Simulation summary

Calculations on Rb$_2$Na$_3$CuAs$_2$ in P6$_3$/mmc with r²SCAN+rVV10 yield an EFG V$_{zz}$ (Rb) of -0.76 ×10²¹ V/m², an asymmetry parameter η of the Rb EFG tensor of 0.00, a magnitude of C$_Q$(Rb) of 2.44 MHz, a highest Rb NQR frequency of 1.22 MHz, an EFG V$_{zz}$ (Cu) of -8.73 ×10²¹ V/m² and an asymmetry parameter η of the Cu EFG tensor of 0.00.
With r²SCAN+rVV10, we obtain for Tl$_3$LaY$_2$Te$_6$ in C2/m an EFG V$_{zz}$ (La) of 1.33 ×10²¹ V/m², an asymmetry parameter η of the La EFG tensor of 0.67, a magnitude of C$_Q$(La) of 6.62 MHz, a highest La NQR frequency of 1.35 MHz, an EFG V$_{zz}$ (Y) of -0.40 ×10²¹ V/m² and an asymmetry parameter η of the Y EFG tensor of 0.77.
With r2SCAN, we obtain for MgCoIn$_2$ in Imm2 an EFG V$_{zz}$ (Mg) of 1.71 ×10²¹ V/m², an asymmetry parameter η of the Mg EFG tensor of 0.19, a magnitude of C$_Q$(Mg) of 8.21 MHz, a highest Mg NQR frequency of 2.44 MHz, an EFG V$_{zz}$ (Co) of -6.27 ×10²¹ V/m² and an asymmetry parameter η of the Co EFG tensor of 0.25.
Calculations on BaRh$_3$Cu$_2$ in P6/mmm with r2SCAN yield an EFG V$_{zz}$ (Cu) of -3.76 ×10²¹ V/m², an asymmetry parameter η of the Cu EFG tensor of 0.00, a magnitude of C$_Q$(Cu) of 20.0 MHz and a highest Cu NQR frequency of 10.0 MHz.
With r2SCAN, we obtain for Na3Cd2PdO6 in C2/m an EFG V$_{zz}$ (Cd) of 6.29 ×10²¹ V/m² and an asymmetry parameter η of the Cd EFG tensor of 0.19.
Calculations on TlGeBrF$_6$ in P1 with r2SCAN yield an EFG V$_{zz}$ (Br) of -52.9 ×10²¹ V/m², an asymmetry parameter η of the Br EFG tensor of 0.92, a magnitude of C$_Q$(Br) of 395 MHz and a highest Br NQR frequency of 223 MHz.
Calculations on K$_2$TcN$_3$ in Cmcm with r2SCAN yield an EFG V$_{zz}$ (K) of -1.10 ×10²¹ V/m², an asymmetry parameter η of the K EFG tensor of 0.64, a magnitude of C$_Q$(K) of 1.60 MHz, a highest K NQR frequency of 0.853 MHz, an EFG V$_{zz}$ (Tc) of 3.98 ×10²¹ V/m² and an asymmetry parameter η of the Tc EFG tensor of 0.89.
Calculations on Sr$_9$Pb$_3$N$_2$ in P$\bar{3}$m1 with r2SCAN yield an EFG V$_{zz}$ (N) of 0.16 ×10²¹ V/m², an asymmetry parameter η of the N EFG tensor of 0.00, a magnitude of C$_Q$(N) of 0.079 MHz and a highest N NQR frequency of 0.059 MHz.
With r2SCAN, we obtain for cubic perovskite BaPbO$_3$ an EFG V$_{zz}$ (Ba) of 0.00 ×10²¹ V/m², an EFG V$_{zz}$ (Pb) of 0.00 ×10²¹ V/m², an EFG V$_{zz}$ (O) of 13.0 ×10²¹ V/m², an asymmetry parameter η of the O EFG tensor of 0.00, a magnitude of C$_Q$(O) of 8.06 MHz and a highest O NQR frequency of 2.42 MHz.
With r2SCAN, we obtain for La8Co2Pt3 in C2/m an EFG V$_{zz}$ (Co) of 3.58 ×10²¹ V/m², an asymmetry parameter η of the Co EFG tensor of 0.11, a magnitude of C$_Q$(Co) of 36.4 MHz and a highest Co NQR frequency of 7.79 MHz.
Calculations on AgAsF$_6$ in R$\bar{3}$ with r2SCAN yield an EFG V$_{zz}$ (F) of 19.8 ×10²¹ V/m² and an asymmetry parameter η of the F EFG tensor of 0.11.
Calculations on ScTiSnC in P63mc with r2SCAN yield an EFG V$_{zz}$ (Sc) of 1.54 ×10²¹ V/m², an asymmetry parameter η of the Sc EFG tensor of 0.00, a magnitude of C$_Q$(Sc) of 8.19 MHz, a highest Sc NQR frequency of 1.76 MHz, an EFG V$_{zz}$ (Ti) of 1.61 ×10²¹ V/m² and an asymmetry parameter η of the Ti EFG tensor of 0.00.
With r²SCAN+rVV10, we obtain for LiTl$_2$SrI$_5$ in Cmc2$_1$ an EFG V$_{zz}$ (Li) of 0.068 ×10²¹ V/m², an asymmetry parameter η of the Li EFG tensor of 0.30, a magnitude of C$_Q$(Li) of 0.066 MHz, a highest Li NQR frequency of 0.033 MHz, an EFG V$_{zz}$ (Sr) of 1.16 ×10²¹ V/m² and an asymmetry parameter η of the Sr EFG tensor of 0.88.
Calculations on C4H12N2O8SeU in C2/m, No. 12 with r²SCAN+rVV10 yield an EFG V$_{zz}$ (U) of 96.7 ×10²¹ V/m², an asymmetry parameter η of the U EFG tensor of 0.18, an EFG V$_{zz}$ (Se) of -33.4 ×10²¹ V/m² and an asymmetry parameter η of the Se EFG tensor of 0.01.
Calculations on TbRuB$_2$ in Pnma with r2SCAN yield an EFG V$_{zz}$ (Ru) of 6.55 ×10²¹ V/m², an asymmetry parameter η of the Ru EFG tensor of 0.78, a magnitude of C$_Q$(Ru) of 72.9 MHz, a highest Ru NQR frequency of 20.0 MHz, an EFG V$_{zz}$ (B) of 0.26 ×10²¹ V/m² and an asymmetry parameter η of the B EFG tensor of 0.90.
Calculations on Y$_3$Zr$_2$N$_4$ in P$\bar{3}$m1 with r²SCAN+rVV10 yield an EFG V$_{zz}$ (Zr) of 1.01 ×10²¹ V/m², an asymmetry parameter η of the Zr EFG tensor of 0.00, a magnitude of C$_Q$(Zr) of 4.29 MHz and a highest Zr NQR frequency of 1.29 MHz.
With r²SCAN+rVV10, we obtain for Ca4P2Se in Fd-3m an EFG V$_{zz}$ (Ca) of -1.29 ×10²¹ V/m², an asymmetry parameter η of the Ca EFG tensor of 0.00, a magnitude of C$_Q$(Ca) of 1.27 MHz, a highest Ca NQR frequency of 0.272 MHz, an EFG V$_{zz}$ (P) of -2.44 ×10²¹ V/m² and an asymmetry parameter η of the P EFG tensor of 0.00.
Calculations on Mg2CuGa in P21/m with r2SCAN yield an EFG V$_{zz}$ (Cu) of 1.47 ×10²¹ V/m², an asymmetry parameter η of the Cu EFG tensor of 0.90, a magnitude of C$_Q$(Cu) of 7.84 MHz, a highest Cu NQR frequency of 4.42 MHz, an EFG V$_{zz}$ (Ga) of -5.43 ×10²¹ V/m² and an asymmetry parameter η of the Ga EFG tensor of 0.93.
Calculations on La3NiPd2Sn3 in P-62m with r2SCAN yield an EFG V$_{zz}$ (La) of -2.71 ×10²¹ V/m², an asymmetry parameter η of the La EFG tensor of 0.66, a magnitude of C$_Q$(La) of 13.5 MHz, a highest La NQR frequency of 2.76 MHz, an EFG V$_{zz}$ (Ni) of 3.08 ×10²¹ V/m² and an asymmetry parameter η of the Ni EFG tensor of 0.00.
With r2SCAN, we obtain for Ca$_2$Zn$_3$InAl$_4$ in P$\bar{4}$m2 an EFG V$_{zz}$ (Ca) of 1.29 ×10²¹ V/m², an asymmetry parameter η of the Ca EFG tensor of 0.21, a magnitude of C$_Q$(Ca) of 1.27 MHz, a highest Ca NQR frequency of 0.272 MHz, an EFG V$_{zz}$ (In) of -6.91 ×10²¹ V/m² and an asymmetry parameter η of the In EFG tensor of 0.00.
Calculations on La$_3$Pt$_2$B$_2$N$_3$ in I4/mmm with r2SCAN yield an EFG V$_{zz}$ (B) of -1.73 ×10²¹ V/m², an asymmetry parameter η of the B EFG tensor of 0.00, a magnitude of C$_Q$(B) of 1.70 MHz and a highest B NQR frequency of 0.848 MHz.
With r2SCAN, we obtain for Sc$_2$Ir$_4$GaAl in P4/mmm an EFG V$_{zz}$ (Ga) of 0.14 ×10²¹ V/m², an asymmetry parameter η of the Ga EFG tensor of 0.00, a magnitude of C$_Q$(Ga) of 0.567 MHz, a highest Ga NQR frequency of 0.283 MHz, an EFG V$_{zz}$ (Al) of -0.05 ×10²¹ V/m² and an asymmetry parameter η of the Al EFG tensor of 0.00.
Calculations on La$_2$CoPN in P2$_1$/m with r2SCAN yield an EFG V$_{zz}$ (Co) of 3.71 ×10²¹ V/m², an asymmetry parameter η of the Co EFG tensor of 0.39, a magnitude of C$_Q$(Co) of 37.7 MHz, a highest Co NQR frequency of 7.95 MHz, an EFG V$_{zz}$ (P) of 1.05 ×10²¹ V/m² and an asymmetry parameter η of the P EFG tensor of 0.68.
Calculations on CoRhAl$_2$ in P4/mmm with r2SCAN yield an EFG V$_{zz}$ (Al) of -0.04 ×10²¹ V/m².
Calculations on Y$_3$PN$_5$ in I4/mcm with r2SCAN yield an EFG V$_{zz}$ (P) of -1.40 ×10²¹ V/m² and an asymmetry parameter η of the P EFG tensor of 0.00.
With r²SCAN+rVV10, we obtain for SrCaPdZn in R3m an EFG V$_{zz}$ (Zn) of 7.50 ×10²¹ V/m², an asymmetry parameter η of the Zn EFG tensor of 0.00, a magnitude of C$_Q$(Zn) of 22.1 MHz and a highest Zn NQR frequency of 6.64 MHz.
With r²SCAN+U, we obtain for Cu$_4$OF$_5$ in P2/c an EFG V$_{zz}$ (O) of -2.31 ×10²¹ V/m², an asymmetry parameter η of the O EFG tensor of 0.17, a magnitude of C$_Q$(O) of 1.43 MHz and a highest O NQR frequency of 0.427 MHz.
Calculations on CaYRh$_2$ in P4/mmm with r2SCAN yield an EFG V$_{zz}$ (Ca) of 0.04 ×10²¹ V/m², an asymmetry parameter η of the Ca EFG tensor of 0.00, a magnitude of C$_Q$(Ca) of 0.043 MHz, a highest Ca NQR frequency of 0.009 MHz, an EFG V$_{zz}$ (Y) of -0.72 ×10²¹ V/m² and an asymmetry parameter η of the Y EFG tensor of 0.00.
With r2SCAN, we obtain for Y$_3$HfGa$_{12}$ in P4/mmm an EFG V$_{zz}$ (Hf) of -9.15 ×10²¹ V/m², an asymmetry parameter η of the Hf EFG tensor of 0.00, a magnitude of C$_Q$(Hf) of 746 MHz and a highest Hf NQR frequency of 160 MHz.
With r2SCAN, we obtain for NbWSi in Pnma an EFG V$_{zz}$ (Si) of -1.64 ×10²¹ V/m² and an asymmetry parameter η of the Si EFG tensor of 0.99.
Calculations on Li$_3$B$_5$O$_8$(OH)$_2$ in P4$_1$2$_1$2 with r2SCAN yield an EFG V$_{zz}$ (H) of 3.78 ×10²¹ V/m², an asymmetry parameter η of the H EFG tensor of 0.09, a magnitude of C$_Q$(H) of 0.261 MHz and a highest H NQR frequency of 0.202 MHz.
Calculations on MgNiP$_2$O$_7$ in P$\bar{1}$ with r²SCAN+U yield an EFG V$_{zz}$ (Mg) of 1.76 ×10²¹ V/m², an asymmetry parameter η of the Mg EFG tensor of 0.94, a magnitude of C$_Q$(Mg) of 8.46 MHz, a highest Mg NQR frequency of 2.26 MHz, an EFG V$_{zz}$ (Ni) of 8.90 ×10²¹ V/m² and an asymmetry parameter η of the Ni EFG tensor of 0.58.